First-principles data

According to PBE, a (001) film of Ru (about 9 Å thick, with Pt for the outermost Ru) has a N(E) within ~0.2 eV of E_F of 1.058 states/eV per atom.

According to WC, damiaoite (PtIn2) has a N(E) within ~0.2 eV of E_F of 0.395 states/eV per atom and a Fermi-surface average of v_F of 10.99 10⁵ m/s.

At the PBE level, the (10-10) surface plane of TiReSi [#189] (t_film = 13.8 Å) shows a N(E) within ~0.2 eV of E_F of 0.597 states/eV per atom.

According to PBEsol, a film, in (101) orientation, of NiFe (thickness of about 10 Å, with substitution of the outermost Fe by Pt) has a N(E) within ~0.2 eV of E_F of 0.858 states/eV per atom, a spin polarisation in the vicinity of the Fermi level of -47.17 % and a largest on-site spin moment of 2.745 μB.

According to PBEsol, the (11-20) surface plane of Si5CGe4 [#160] (t_film = 5.6 Å) has a N(E) within ~0.2 eV of E_F of 0.327 states/eV per atom.

At the PBE level, the (11-20) surface plane of RuCuAl4 [#166] (t_film = 8.2 Å) shows a N(E) within ~0.2 eV of E_F of 0.467 states/eV per atom.

At the LDA level, the (1 1 1) surface plane of fcc elemental barium (t_film = 14.3 Å) (remark: doubtful) shows a N(E) within ~0.2 eV of E_F of 1.677 states/eV per atom.

At the LDA level, the (1 0 0) surface plane of Pd2GeSi [#31] (t_film = 6.9 Å) shows a N(E) within ~0.2 eV of E_F of 0.358 states/eV per atom.

According to PBE+rVV10L, rhodium(IV) oxide [#136] has a N(E) within ~0.2 eV of E_F of 0.614 states/eV per atom.

At the r2SCAN+rVV10 level, the (11-20) surface plane of theta-tantalum(III) nitride [#187] (t_film = 13.2 Å) shows a N(E) within ~0.2 eV of E_F of 0.356 states/eV per atom.

According to LDA, the (0 1 0) surface plane of orthorhombic platinum monosilicide [#62] (t_film = 3.6 Å) has a N(E) within ~0.2 eV of E_F of 0.628 states/eV per atom.

According to PBEsol, the (1 0 0) surface plane of SrPtGe3 [#107] (t_film = 4.5 Å) (remark: doubtful) has a N(E) within ~0.2 eV of E_F of 0.713 states/eV per atom.

At the LDA level, a nanosheet of Fe2SSe [#99] (layer count 3) (remark: doubtful) shows a N(E) within ~0.2 eV of E_F of 0.628 states/eV per atom.

According to optB86b-vdW, a nanosheet of titanium disulphide [#164] (1 monolayer) (remark: doubtful: the average over energy may be far from the value at the Fermi level itself, and can even change the other way) has a N(E) within ~0.2 eV of E_F of 0.157 states/eV per atom.

At the PW91 level, Ti2WSi6 [C2/m] shows a N(E) within ~0.2 eV of E_F of 0.395 states/eV per atom.

At the PBEsol+D3(BJ) level, the (1 1 0) surface plane of fcc copper (t_film = 6.3 Å) shows a N(E) within ~0.2 eV of E_F of 0.282 states/eV per atom.